DFT-LDA gives a (10-10) slab of titanium monosulfide (TiS) (with a thickness of about 8 Å) a near-Fermi-level density of states (DOS, window half-width ≈ 0.2 eV) of 1.232 states/eV per atom.
DFT (PBEsol) gives a (11-20) film of Bi (about 14 Å thick) a near-Fermi-level density of states (DOS, window half-width ≈ 0.2 eV) of 0.279 states/eV per atom.
r2SCAN meta-GGA gives the (010) surface plane of ZrTa3C4 (P2_1/m) (8.0 Å thin film) a near-Fermi-level density of states (DOS, window half-width ≈ 0.2 eV) of 0.349 states/eV per atom.
DFT (PBE) predicts that ZrN (P63/mmc) has a near-Fermi-level density of states (DOS, window half-width ≈ 0.2 eV) of 0.271 states/eV per atom.